crystal & case & functional & remark & result \\
\hline
the reaction Ru(acac)3* + H* → Ru(acac)2* + Hacac* on Ru(10-11) & Hacac: acetylacetone (enol), acac: acetylacetonate & harmonic transition-state theory on RPBE//rev-vdW-DF2 & close to its periodic image, so may depend on the cell's size; the saddle is only one stage's, and another may be higher; the barrier may be far too high, as the path may not begin at the reactant's lowest pose; DFT didn't follow the whole path & log10 of the site-normalized forward rate constant in s⁻¹ at unit coverages, 200 °C -2.0; log10 of the site-normalized forward rate constant in s⁻¹ at unit coverages, 300 °C 0.7 \\
the reaction Al(CH3)3* → Al(CH3)2* + CH3* on Mo(321) precovered with 3.6 N(CH3)2 per nm² & 1.11 nm² cell & harmonic transition-state theory on r2SCAN+rVV10//rev-vdW-DF2 & the same calculation in rev-vdW-DF2 missed its lab check on clean surfaces' barriers; the layer rearranges into a higher form than its reference, and a lower one may exist; an adsorbed state may be short-lived; it may split as it lands; may be too fast, as any rise to the separated fragments isn't counted & log₁₀ of the forward rate constant k_f (s⁻¹) at 200 °C 12.4; log₁₀ of the forward rate constant k_f (s⁻¹) at 300 °C 12.5; log₁₀ of the forward rate constant k_f (s⁻¹) at 400 °C 12.6 \\
the reaction CH2CO* → CH2C* + O* on Ir(100) & - & harmonic transition-state theory on r2SCAN+rVV10//rev-vdW-DF2 & the same calculation in rev-vdW-DF2 missed its lab check on barriers & log₁₀ of the forward rate constant k_f (s⁻¹) at 200 °C 4.2; log₁₀ of the forward rate constant k_f (s⁻¹) at 300 °C 5.8; log₁₀ of the forward rate constant k_f (s⁻¹) at 400 °C 6.9; log10 of the reverse rate constant in s⁻¹ at 300 °C, per site at unit coverages 6.3; log10 of the reactive sticking probability at 300 °C 0.0 \\
reaction Rh(acac)(cod)* → Rh(acac)* + cod* on Rh(111) precovered with 11.4 Al per nm² & 1.57 nm² cell, acac: acetylacetonate, cod: 1,5-cyclooctadiene & harmonic transition-state theory on rev-vdW-DF2 & this method missed its lab check on clean surfaces' barriers; a bond is so stretched that an adsorbate may be little more than its pieces; the layer has a lower arrangement that the search missed; the barrier may be far too high, as the path may not begin at the reactant's lowest pose; the saddle has no imaginary mode on a rigid slab; the surface itself rearranges; the search may have missed a lower arrangement of the layer; may be too fast, as any rise to the separated fragments isn't counted & log₁₀ of the forward rate constant k_f (s⁻¹) at 200 °C 1.2; log₁₀ of the forward rate constant k_f (s⁻¹) at 300 °C 3.5; log₁₀ of the forward rate constant k_f (s⁻¹) at 400 °C 5.1 \\
*CCHCC → *CCCC + *H on the Al/Ru-terminated RuAl(110) facet & - & harmonic transition-state theory on r2SCAN+rVV10//rev-vdW-DF2 & the same calculation in rev-vdW-DF2 missed its lab check on barriers; the slab's lower magnetic state isn't used & log₁₀ of the forward rate constant k_f (s⁻¹) at 200 °C 2.8; log₁₀ of the forward rate constant k_f (s⁻¹) at 300 °C 4.6; log₁₀ of the forward rate constant k_f (s⁻¹) at 400 °C 5.8; log10 of the reverse rate constant in s⁻¹ at 300 °C, per site at unit coverages 4.2 \\